Simulation summary

## bare WC(0001), ending in W, ordered monolayer of the phosphonic acid C8H19O3P (R-PO(OH)2 → RPO3H* + ½ H2, R = octyl), 4.55 molecules per nm², 1 per cell
optB88-vdW on rev-vdW-DF2 geometries results
remark: not checked against measurements; noisy by about 0.05 eV
work function of the uncoated surface: 5.07 eV

## bare θ-TaN(0001), ending in Ta, ordered monolayer of the thiol C8H18S (R-SH → RS* + ½ H2, R = octyl), 4.48 molecules per nm², 1 per cell
BEEF-vdW on rev-vdW-DF2 geometries results
remark: not checked against measurements
work function of the uncoated surface: 5.26 eV

## (111) face of bare iridium, ordered monolayer of the amine C4H11N (R-NH2 → RNH2*, R = butyl), 5.24 molecules per nm², 1 per cell
optB88-vdW on rev-vdW-DF2 geometries results
remark: not checked against measurements; noisy by about 0.05 eV
work function of the uncoated surface: 5.77 eV

## bare NiAl(110), ordered monolayer of the thiol C18H38S (R-SH → RS* + ½ H2, R = octadecyl), 4.33 molecules per nm², 1 per cell
optB88-vdW on rev-vdW-DF2 geometries results
remark: not checked against measurements; noisy by about 0.05 eV
work function of the uncoated surface: 4.92 eV

## (111) face of bare aluminum, ordered monolayer of the thiol C6H5F9S (R-SH → RS* + ½ H2, R = 1H,1H,2H,2H-perfluorohexyl), 3.63 molecules per nm², 1 per cell
BEEF-vdW on rev-vdW-DF2 geometries results
remark: not checked against measurements
work function of the uncoated surface: 4.29 eV

## bare W(110), ordered monolayer of the carboxylic acid C12H25NO2 (R-COOH → RCOO* + ½ H2, R = 11-aminoundecyl), 4.04 molecules per nm², 2 per cell
r2SCAN+rVV10 on rev-vdW-DF2 geometries results
remark: not checked against measurements
work function of the uncoated surface: 5.02 eV

## bare (110) surface of RuAl, ordered monolayer of the carboxylic acid C12H22O2 (R-COOH → RCOO* + ½ H2, R = undec-10-enyl), 3.19 molecules per nm², 2 per cell
optB88-vdW on rev-vdW-DF2 geometries results
remark: not checked against measurements; r2SCAN+rVV10's magnetism here may be an artefact; noisy by about 0.05 eV
work function of the uncoated surface: 4.92 eV

## clean (001) surface of tetragonal, β-Mo2N-structured W2N, ordered monolayer of the amine C8H19N (R-NH2 → RNH2*, R = octyl), 5.46 molecules per nm², 1 per cell
BEEF-vdW on rev-vdW-DF2 geometries results
remark: not checked against measurements
work function of the uncoated surface: 4.18 eV